- rhombohedral Al3GaO6 (R3): LDA mean atomic volume 9 Å^3/atom
- rhombohedral Mn2STe (R-3m), +2.4% uniaxial strain along [0001]: PET-OMat-S (machine-learned potential) mean atomic volume 19 Å^3/atom
- orthorhombic GaAlPSb (Pmm2), +4.5% shear strain between [010] and [001]: PBE0@PBE (remark: doubtful: the step to a band edge, which was taken from another method's bands, may not hold here) calculated lowest direct bandgap 1.628 eV
- monoclinic SnGe6Si (Cm), +1.5% biaxial strain in the (001) plane: PBEsol calculated energy band gap 0.0 eV
- tetragonal K2OsCl5Br (I4mm): PBEsol magnetic moment 0.2 μB/atom
- cubic BaMoO3, -1% biaxial strain in the (110) plane: TPSS (remark: doubtful: the k-mesh, or the interpolation on it, may be too coarse) density of states within about 0.2 eV of the Fermi energy 0.365 states/eV per atom
- LaMnZn2 (P4/mmm), -2.25% biaxial strain in the (001) plane, other dimensions held: PBEsol magnetic moment 0.8 μB/atom
- tetragonal AgLi3H8N4 (I-4), -1.5% biaxial strain in the (001) plane: HSE06@PBE calculated lowest direct bandgap 3.575 eV